Compound, Symmetry, System, Functional, Remark, Result
GeMn2V, Fm-3m, (110) slab, r²SCAN, "on (110), with the saddle 0.26 eV below the gas", activation barrier Ea for dissociative adsorption of NH3(g) calculated with the r2SCAN functional 0.00 eV
CeOSi, Cmcm, (130) slab, r²SCAN, "on (130), N next to Ce, H to Ce and Si", "activation barrier Ea for dissociative adsorption of NH3(g) calculated with the r2SCAN functional 0.01 eV; r2SCAN E_act for NH3_ads dissociation 0.87 eV; ETS(NH3 dissociation, r²SCAN) 0.01 eV; r2SCAN dissociative adsorption energy of NH3 (adjacent fragments) -0.85 eV"
Au2Ge, Pbcn, (110) slab, r²SCAN, "on (110), N next to Ge, H to Au", "activation barrier Ea for dissociative adsorption of NH3(g) calculated with the r2SCAN functional 0.89 eV; r2SCAN E_act for NH3_ads dissociation 1.29 eV; ETS(NH3 dissociation, r²SCAN) 0.887 eV; r2SCAN dissociative adsorption energy of NH3 (adjacent fragments) 0.56 eV"
Al9Co8Ti13, R3m, (10-11) slab, r²SCAN, "on the first side of (10−11), with the saddle 0.76 eV below the gas", activation barrier Ea for dissociative adsorption of NH3(g) calculated with the r2SCAN functional 0.00 eV
Ba5In2O2, C2/m, (010) slab, r²SCAN, "on (010), with the saddle 0.03 eV below the gas", activation barrier Ea for dissociative adsorption of NH3(g) calculated with the r2SCAN functional 0.00 eV
Sc3SiTe2, P-3m1, (01-12) slab, r²SCAN, "on (01−12), with the saddle 0.04 eV below the gas", activation barrier Ea for dissociative adsorption of NH3(g) calculated with the r2SCAN functional 0.00 eV
cubic strontium manganese trioxide, -, (211) slab, r²SCAN, "on (211), with the saddle 0.25 eV below the gas", activation barrier Ea for dissociative adsorption of NH3(g) calculated with the r2SCAN functional 0.00 eV
Co2GaZr2, Immm, (001) slab, r²SCAN, "on (001), with the saddle 0.41 eV below the gas", activation barrier Ea for dissociative adsorption of NH3(g) calculated with the r2SCAN functional 0.00 eV
Si3Sr2Zn5, P4mm, (101) slab, r²SCAN, "on the second side of (101), N next to Sr, H to Si and Sr", "activation barrier Ea for dissociative adsorption of NH3(g) calculated with the r2SCAN functional 0.10 eV; r2SCAN E_act for NH3_ads dissociation 0.91 eV; ETS(NH3 dissociation, r²SCAN) 0.097 eV"
hexagonal ZrO, P-62m, (10-11) surface, r²SCAN, "on (10−11), with the saddle 0.60 eV below the gas", activation barrier Ea for dissociative adsorption of NH3(g) calculated with the r2SCAN functional 0.00 eV
NbCoSn, F-43m, (110) surface, r²SCAN, "on (110), with the saddle 0.92 eV below the gas", activation barrier Ea for dissociative adsorption of NH3(g) calculated with the r2SCAN functional 0.00 eV
N2NiZr2, I4/mmm, (001) slab, r²SCAN, "on (001), N next to Zr, H to N and Zr", "activation barrier Ea for dissociative adsorption of NH3(g) calculated with the r2SCAN functional 0.24 eV; r2SCAN E_act for NH3_ads dissociation 1.08 eV; ETS(NH3 dissociation, r²SCAN) 0.239 eV"
TiTa2Nb2, C2/m, (510) surface, r²SCAN, "on (510), with the saddle 0.63 eV below the gas", activation barrier Ea for dissociative adsorption of NH3(g) calculated with the r2SCAN functional 0.00 eV
inverse perovskite OPbSr3, -, (211) slab, "the study of a molecule's splitting in DFT (r2SCAN, on a path from the gas that only a learned potential relaxed)", on (211), activation barrier Ea for dissociative adsorption of NH3(g) calculated with the r2SCAN functional 0.00 eV
Dy5S4, R-3m, (10-110) surface, r²SCAN, "on (1 0 −1 10), with the saddle 0.28 eV below the gas", activation barrier Ea for dissociative adsorption of NH3(g) calculated with the r2SCAN functional 0.00 eV
Sb3ZnZr5, P6_3/mcm, (10-10) slab, r²SCAN, "on (10−10), with the saddle 0.28 eV below the gas", activation barrier Ea for dissociative adsorption of NH3(g) calculated with the r2SCAN functional 0.00 eV
C5Nb5Zr, Cm, (131) slab, r²SCAN, "on the second side of (131), N next to Zr, H to Nb and Zr", "activation barrier Ea for dissociative adsorption of NH3(g) calculated with the r2SCAN functional 0.15 eV; r2SCAN E_act for NH3_ads dissociation 1.15 eV; ETS(NH3 dissociation, r²SCAN) 0.15 eV"
Hf4N5Zr, I4/m, (001) slab, r²SCAN, "on (001), with the saddle 0.08 eV below the gas", activation barrier Ea for dissociative adsorption of NH3(g) calculated with the r2SCAN functional 0.00 eV
spinel zinc chromite, -, (100) slab, r²SCAN, "on (100), with the saddle 0.17 eV below the gas", activation barrier Ea for dissociative adsorption of NH3(g) calculated with the r2SCAN functional 0.00 eV
WC-type molybdenum monophosphide, -, (10-11) slab, r²SCAN, "on the Mo side of (10−11), with the saddle 0.11 eV below the gas", activation barrier Ea for dissociative adsorption of NH3(g) calculated with the r2SCAN functional 0.00 eV
CaLaNi2Si2, P-3m1, (0001) surface, r²SCAN, "on the NiSi side of (0001), nearest to Ni and Si", "activation barrier Ea for dissociative adsorption of NH3(g) calculated with the r2SCAN functional 0.04 eV; r2SCAN E_act for NH3_ads dissociation 0.83 eV; ETS(NH3 dissociation, r²SCAN) 0.042 eV; r2SCAN dissociative adsorption energy of NH3 (adjacent fragments) -1.21 eV"
GaO2Sn, R-3m, (01-12) slab, r²SCAN, "on (01−12), with the saddle 0.15 eV below the gas", activation barrier Ea for dissociative adsorption of NH3(g) calculated with the r2SCAN functional 0.00 eV
TiNbB2, Amm2, (001) surface, r²SCAN, "on the Nb side of (001), with the saddle 0.57 eV below the gas", activation barrier Ea for dissociative adsorption of NH3(g) calculated with the r2SCAN functional 0.00 eV
Ni2Si2Zr, I4/mmm, (001) slab, r²SCAN, "on the Zr side of (001), with the saddle 0.12 eV below the gas", activation barrier Ea for dissociative adsorption of NH3(g) calculated with the r2SCAN functional 0.00 eV